First-principles data

[RPBE//rev-vdW-DF2] Al(CH3)2* fragmentation step giving Al(CH3)* + CH3* on a RhAl(110) slab with an Al/Rh mixed termination (remark: this method puts whole depositions too far uphill): reaction energy with each species adsorbed separately = -0.24 eV
[RPBE//rev-vdW-DF2] reaction Ti(CH3CH(CH3)O)(NH3)* → Ti(CH3CH(CH3)O)* + NH3* on N/Ti-terminated TiN(100) (remark: this method puts whole depositions too far uphill): reaction energy with each species adsorbed separately = 0.37 eV
[HSE06-D3(BJ)//r2SCAN+rVV10] wurtzite CoO(0001) with 5.7 bridging OH per nm² (a model of native cobalt oxide), reaction Ru(tmm)(CO)3 → C7H5O3Ru* + H* (by C-H scission, and then H2O leaves to the gas; Ru(tmm)(CO)3 = tricarbonyl(trimethylenemethane)ruthenium) at a full inhibitor layer of acetylacetone (enol) (bound by Hacac + OH* → C5H7O2* + H2O; 2.8 per nm²), less one molecule per cell,, 1.40 nm² supercell (remark: not checked against measurements; other bonds change too): energy change of reaction from isolated reactants to adsorbed products = -0.02 eV, reaction energy between isolated reactants and isolated products = 0.81 eV
[rev-vdW-DF2] the reaction cyclo[C(CH3)CH2CH2CHCH]* → MeCpH* + H* on Ir(211), MeCpH: 1-methylcyclopentadiene (remark: not checked against measurements): reaction energy with each species adsorbed separately = -0.83 eV
[rev-vdW-DF2] the reaction CH3N* → CH2N* + H* on Mo(321) (remark: not checked against measurements): reaction energy with each species adsorbed separately = -0.59 eV
[r2SCAN+rVV10//rev-vdW-DF2] the reaction Ti(N(CH3)2)2* + H* → Ti(N(CH3)2)* + HN(CH3)2* on Si/Ti-terminated C54-TiSi2(131) (axes a < b < c) (remark: this method puts whole depositions too far uphill): reaction energy with each species adsorbed separately = 0.88 eV
[r2SCAN+rVV10] unpassivated In0.5Ga0.5As(110) surface, etch step *AsH2 + *AsH → *As + AsH3(g) (AsH3 forming from AsH2 and a neighbouring AsH; once the site has reacted with 3 HF), 1.46 nm² surface cell (remark: not checked against measurements; the alloy is an ordered stand-in; the initial surface may have a lower form): energy change of reaction through to fully separated products = 1.53 eV, reaction energy excluding product desorption = 0.69 eV
[rev-vdW-DF2] decomposition CH3CHCH* → CH3CCH* + H* over MnP-structured RhSi (011), Si termination, axes b < a < c (remark: not checked against measurements): reaction energy with each species adsorbed separately = 0.08 eV